formula & system & theory & remark & initial-state gallium 1s core-electron binding energy minus its mean value in the film without defects [eV] & initial-state chemical shift of the Ga 1s XPS binding energy from the same atom's defect-free value [eV] \\
\hline
amorphous InGaZnO4 (cooled at 3 K/ps) & Ga atom (bonded to 4 O; 3.45 Å from the defect) at interstitial H (charge +1; as a hydroxyl; nearest metals Zn at 2.4 Å, Zn at 2.5 Å, In at 2.7 Å, Ga at 2.7 Å and Zn at 2.8 Å) & r2SCAN & not checked against measurements; a learned potential made the glass; includes a lasting rearrangement of the glass; without the cell's charged background, about 0.2 eV higher per unit of positive charge; with the core hole its sign may differ & -0.11 & -0.05 \\